Co6Zn3Sn2Pb (#71) by vdW-DF (remark: doubtful: it includes the strain energy of another functional's geometry) -> enthalpy of mixing ΔH_mix from the Fm-3m end members Co2ZnSn and Co2ZnPb 2.013 meV/atom
Co6Zn3SnPb2 (#71) by PBEsol -> enthalpy of mixing ΔH_mix from the Fm-3m end members Co2ZnSn and Co2ZnPb 1.438 meV/atom, VRH Poisson's ratio 0.402, longitudinal acoustic velocity (polycrystalline average) 4.288 km s⁻¹, polycrystalline transverse sound velocity 1.734 km s⁻¹, elastic Debye temperature θD 245.9 K